Computed values

orthorhombic Fe2Co3PtNi2 (space group Pmm2)
functional: r²SCAN
electronic DOS in a window of about ±0.2 eV centered on the Fermi energy: 0.573 states/eV per atom
spin polarization near the Fermi level: -50.00 %
arithmetic mean of the Voigt and Reuss shear moduli: 83.20 GPa
VRH Young's modulus: 220.5 GPa
largest on-site spin moment: 3.137 Bohr magnetons
ν (Hill average): 0.325

rhombohedral PdFeO2 (space group R-3m)
functional: AM05
remark: doubtful: the result may owe much to the strain of another method's geometry
largest on-site spin moment: 1.262 Bohr magnetons

tetragonal Fe14CoNi (space group I4/mmm)
functional: PBEsol
a: 5.598 Å
lattice parameter c: 11.22 Å
D_calc: 8.499 g cm⁻³
mean nearest-neighbor separation: 2.420 Å
shortest Ni nearest-neighbour distance: 2.439 Å
longest Ni bond length in the first coordination shell: 2.439 Å

tetragonal MgFePd6 (space group P4/mmm), under biaxial strain of +1% in the (001) plane
functional: PBEsol
strain along the (001) plane normal: -1.395 %

tetragonal Rh4CuZnGa2 (space group P4/mmm), P4/mmm ordering, 67% unlike pairs
functional: r²SCAN
electronic DOS in a window of about ±0.4 eV centered on the Fermi energy: 0.649 states/eV per atom
E_rel (reference: P4/mmm ordering, 100% unlike pairs): 21.92 meV atom⁻¹

tetragonal Ni8B3C (space group P422), (110)-plane biaxial strain: +2.4%, cell clamped out of plane
functional: HSE06
electronic DOS in a window of about ±0.4 eV centered on the Fermi energy: 0.367 states/eV per atom
ΔE vs. the undeformed cell: 16.49 meV atom⁻¹
average in-plane stress (tensile positive): 12.18 GPa

triclinic C10H12N2O8S2 (space group P-1), pressurized to 1.5 GPa
functional: r2SCAN+D3(BJ)
longest H bond length in the first coordination shell: 1.080 Å
volume change: -7.127 %

trigonal TlGaSTe (space group P3m1)
functional: rev-vdW-DF2
atomic volume: 29.2 Å3/atom